First-principles data

According to r²SCAN+rVV10, Al7 Nb3 Pt2 (space group Fmmm, orthorhombic) has an average DOS within approximately ±0.4 eV of the Fermi level of 0.661 states/eV per atom.

According to PBE+D3(BJ), Br4 Cu1 Ga1 (space group C2/m, monoclinic) (ε_[010] = +1%, uniaxial) has a b lattice parameter of 3.791 Å, a c lattice constant of 6.457 Å, a density of 5.049 g/cc, a mean nearest-neighbour (NN) spacing of 2.551 Å, a shortest Cu–neighbor distance in the first coordination shell of 2.619 Å and a distance from Cu to its farthest first-shell neighbor of 2.658 Å.